Calculated properties

r2SCAN+rVV10 run on HNEtMe adsorbed on bare Cu(111), coverage 1.14 per nm², intact finished: length of the shortest adsorbate-to-surface N-Cu bond = 2.13 Å, maximum change in C–N bond length upon adsorption = 0.028 Å, maximum change in C–H bond length upon adsorption = -0.010 Å
r2SCAN+rVV10 run on clean tungsten (110) surface, AlCl3 adsorbed on a full inhibitor layer of (dimethylamino)trimethylsilane (bound by SiMe3(NMe2) → SiC5H14N* + ½ H2; 2.0 per nm²), less one molecule per cell,, slab cell with a surface area of 1.48 nm² finished: minimum interatomic distance between Cl of the adsorbed molecule and W of the substrate surface = 2.59 Å, minimum interatomic distance between Al of the adsorbed molecule and W of the substrate surface = 2.65 Å, Al height of the precursor above the pristine layer's top heavy atom = -2.5 Å, total Bader charge of the adsorbed molecule = -0.43 e
RPBE run on hexagonal Au2InGa2 (P6_3/mmc) (remark: not checked against measurements) finished: (ħω_p,a)² = 44.0 eV², c-axis Drude plasma energy squared = 26.1 eV²
rev-vdW-DF2 run on otherwise hydrogen-saturated 2×1 silicon (001) surface, band of the antisymmetric B-Cl stretch of Cl bonded to B (one mode per cell) at the reacting site after the step BCl3(g) → BCl2* + Cl* (at the two atoms of one dimer (bare Si and bare Si)), A_cell = 2.4 nm² (remark: the product may have lower forms) finished: harmonic vibrational frequency = 868 cm^-1
DD-RSH-CAM run on GaAs, Rh substitutional on Ga (remark: a charge may not be stable) finished: lowest stable net charge = -2 e
a mean-field microkinetic model on RPBE//rev-vdW-DF2 (worse than guessing on published processes) run on thermal ALD of Mo on Mo(110) from Mo(N(CH3)2)4, then CH3CH2I, then H2, doses: 10 Pa for 2 s then 100 Pa for 10 s then 100 Pa for 10 s, with 5 s purges (remark: this model missed its lab check; the model has no sink for the precursor's carbon, so any that stays limits growth; saturation is unsure, as dense layers rebuild the surface; no growth of Mo, with solid Mo2C favoured; that may be false, as this functional puts deposition too far uphill) finished: net Mo loading per cycle at T = 100 °C = 0.00 atoms/nm², net Mo loading per cycle at T = 200 °C = 0.00 atoms/nm², net Mo loading per cycle at T = 300 °C = 0.00 atoms/nm², net Mo loading per cycle at T = 400 °C = 0.00 atoms/nm²
r2SCAN ΔSCF on r2SCAN+rVV10 geometries run on a-InGaZnO4 with OH coverage of 6.9 nm⁻², C atom (in CH3; bonded to 3 H, and to Ga of the surface) of reacted GaMe3 (split into C2H6Ga (on O) and CH3 (on Ga)), surface concentration Γ = 0.86 nm⁻² (remark: its lab check passed, but had no case like this; one small patch, and a learned potential made the glass; the surface is metastable, as it has a lower form; other products may be lower) finished: C 1s BE (vs. E_vac of the adsorbate-free surface, one-point calibration to experiment) = 288.37 eV
ωB97M-V//ωB97X-D3(BJ) run on CO⁺ formation by elimination of neutral Mo(C6H6)(CO)2 from gas-phase Mo(C6H6)(CO)3⁺ (remark: not checked against measurements) finished: dissociation energy at 0 K = 9.30 eV
r2SCAN-D4//ωB97X-D3(BJ) run on TiF + F⁻ channel of DEA to gaseous TiF2 (remark: not checked against measurements) finished: thermochemical threshold Eth(0 K) = 3.16 eV
r2SCAN+rVV10//rev-vdW-DF2 run on reaction Ru(CH2CHCH2)2(cod)(g) + 5/3 chd(g) → Ru(s) + 5/3 cyclo[CH2CH2CH2CH2CHCH](g) + 14/3 CH2CCH2(g), chd: 1,3-cyclohexadiene, cod: 1,5-cyclooctadiene (remark: this method missed its lab check, putting depositions too far uphill) finished: electronic energy change of the reaction, ΔE = 5.56 eV, free energy of reaction, ΔGr, at 200 °C and a partial pressure of 1 bar for each gas = 1.62 eV, free energy of reaction, ΔGr, at 300 °C and a partial pressure of 1 bar for each gas = 0.89 eV, free energy of reaction, ΔGr, at 400 °C and a partial pressure of 1 bar for each gas = 0.17 eV
ωB97X-D3(BJ) run on gaseous SiF(OMe)2⁻, singlet, anion of: fluorodimethoxosilicon finished: Si partial atomic charge (Hirshfeld) = -0.01 e, F partial atomic charge (Hirshfeld) = -0.30 e, lowest Hirshfeld charge on a single methoxo ligand = -0.35 e, max. Hirshfeld charge per OMe ligand = -0.34 e
r2SCAN+rVV10 run on a-Si:H with 10 at.% H (H12Si108 model), reaction Si-H + H2 → Si-H + H2 of one molecule with one Si-H bond, at one 1.49 Å bond picked for a low transition state, with the attacked Si bonded to 2 H and 2 Si, and the leaving H to 1 Si (remark: a learned potential made the glass; some cells of the glass have a lower form) finished: zero-point shift in the energy of the molecular precursor state at the bond (free gas and empty glass as reference) = 0.03 eV
r2SCAN-D4//ωB97X-D3(BJ) run on gaseous ZrH⁺, triplet, cation of: zirconium monohydride (remark: the singlet is spin-contaminated, so the true gap is probably about twice this) finished: relative electronic energy of the singlet (triplet = 0) = 0.21 eV
RPBE on rescaled r2SCAN geometries run on cubic IrAl (Pm-3m), freestanding (110) thin film (t = 1.06 nm), slab of 5 atomic layers, ordered N adlayer (7.9 atoms/nm²) on the top surface, 300 K, transport along [1-10] (remark: not checked against measurements) finished: width-normalized ballistic conductance = 5.60 G₀/nm, ballistic conductance normalised to cross-sectional area = 0.405 ×10¹⁵ S/m², ballistic conductance per unit area relative to bulk = 1.26, conductivity ratio σ/σ_bulk assuming equal, constant relaxation times = 0.898, ballistic conductance normalized to the clean-film value in the same crystallographic direction = 0.767
r2SCAN+rVV10 run on a free-standing (-111) film of 5 cation layers cut from monoclinic (P21/c) Hf0.5Zr0.5O2, Hf and Zr in alternate planes, with 2 H2O taken up on each face per 44 Å² cell (remark: not checked against measurements; sensitive to the arrangement of H) finished: average bond length d of OH with 2 cation neighbors on the lower-vacuum-level side = 2.20 Å, avg. Bader charge of 2-fold cation-coordinated OH on the slab face with lower E_vac = -0.70 e, average bond length of H2O bonded to 1 cation on the surface with the lower vacuum level = 2.28 Å, atoms-in-molecules (AIM) charge averaged over H2O species bonded to 1 cation on the face with the lower-lying vacuum level = 0.02 e
HSE06 at r2SCAN's lattice run on GaN, Al–H defect pair (Al_{Ga}–H_{i}), charge +1, Cs symmetry, local vibrational mode: the highest of 6, mainly a stretch of N-H finished: harmonic frequency = 3637 cm^-1